Computed values

ωB97X-D3(BJ) predicts that the gas-phase protolysis SiCl(CH3)3 + CH3C(O)OH → SiCl(CH3)2(OC(CH3)(O)) + CH4 has a Si–C bond distance (reacting bond, first reactant) of 1.86 Å, a Si–C Mayer bond order in the first reactant (reacting bond) of 1.15, a first reactant's Hirshfeld charge on silicon of 0.39 e, a R_H–O (reacting bond in reactant 2) of 0.97 Å and a Mayer bond order of the reacting H-O bond in the second reactant of 0.95.